We ran SG4 on orthorhombic ordered In$_{0.4}$Ga$_{0.6}$As [Imm2, orthorhombic] and found that its volume is 24.7 A^3/atom.